Simulation summary

TS3 of F⁻ attack on the Si-Ge bond of the Si(OH)3-Ge(SiH3)3 cluster model of SiGe in aqueous solution, 3 further explicit waters, etchant at 1 mol/L, associative path; at this point: H transfer by B3LYP-D4/C-PCM => r(Si–Ge_leaving) 4.046 Å, magnitude of the imaginary vibrational frequency 1275 cm-1
low quartz (SiO2), potassium–carbon complex (K_i–C_O), total spin moment of 0 μB in the +3 charge state and 1 μB in the +2 charge state by r²SCAN (remark: it has rearranged away from the named sites; the same atoms are lower as another defect; the pair isn't bound at some charges; an unsure charge correction; this method missed its lab check) => trap level E_t − E_v (2+/3+) 0.00 eV, trap depth E_c − E_t (2+/3+) 6.60 eV